cubic Ba4PuNb3O12 in Im-3m, cubic was studied in r2SCAN+U, where its nearest-neighbour bond length d(Nb–O) equals 1.96 Å, its nearest-neighbour bond length d(Pu–O) equals 2.24 Å and its nearest-neighbour bond length d(Ba–O) equals 2.97 Å. monoclinic IrNb3S8 in C2/c, monoclinic was studied in r2SCAN+rVV10, where its nearest-neighbour bond length d(Nb–S) equals 2.38 Å and its nearest-neighbour bond length d(Ir–S) equals 2.41 Å. Within r2SCAN+U, tetragonal K3NpO2F5 in I41/amd, tetragonal is found to have a nearest-neighbour bond length d(Np–O) of 1.79 Å, a nearest-neighbour bond length d(Np–F) of 2.24 Å and a nearest-neighbour bond length d(K–F) of 2.49 Å. triclinic LiCe3(PO4)4 in P1, triclinic was studied in r2SCAN+U, where its nearest-neighbour bond length d(P–O) equals 1.51 Å, its nearest-neighbour bond length d(Li–O) equals 2.03 Å and its nearest-neighbour bond length d(Ce–O) equals 2.25 Å.